First-principles data

Mg1 Pt2 Sc3(100) surface (#26) was studied in r²SCAN, where its surface energy equals 1.35 J m⁻².
Ga2 Nb3 Ni3(001) surface (#63) (NSP calculation) was studied in r²SCAN, where its surface energy equals 2.09 J m⁻².
Within LDA, Ge1 Ti3(210) surface (#82) is found to have a surface energy of 2.09 J m⁻².
Ag2 Cs2 Te4 Zr1(010) surface (#21) was studied in r2SCAN+rVV10, where its surface energy equals 0.32 J m⁻².
Within r2SCAN+rVV10, In1 Nb1 Rh2(110) surface (#225) is found to have a surface energy of 1.68 J m⁻².
Within r²SCAN, Bi1 Mo1 O4(021) surface (#63) is found to have a surface energy of 0.90 J m⁻².
The (100) surface of AgIn5S8 (F-43m) was studied in r²SCAN, where its surface energy equals 0.38 J m⁻².
Within r²SCAN, the (100) surface of SnGeO4 (P-421m) is found to have a surface energy of 1.24 J m⁻².
Ni13 Zn3(122) surface (#38) was studied in r²SCAN, where its surface energy equals 2.04 J m⁻².
C3 Hf8 N2(20-1) surface (#12) was studied in r²SCAN, where its surface energy equals 1.93 J m⁻².
Within r²SCAN, the (111) surface of TaW3 (Fm-3m) is found to have a surface energy of 3.81 J m⁻².
Within r²SCAN, the (10-14) surface of AgInSe2 (R-3m) is found to have a surface energy of 0.24 J m⁻².
Gd1 Hf2 N3(10-11) surface (#164) was studied in r²SCAN, where its surface energy equals 1.87 J m⁻².
Within r²SCAN, Ba2 O4 Ti1(001) surface (#14) is found to have a surface energy of 0.68 J m⁻².
Ge1 Ir1 Ti1(201) surface (#62) was studied in r²SCAN (remark: perhaps lowered by a distortion), where its surface energy equals 1.87 J m⁻².
Cu1 O1 Sc3(110) surface (#63) was studied in r²SCAN, where its surface energy equals 1.46 J m⁻².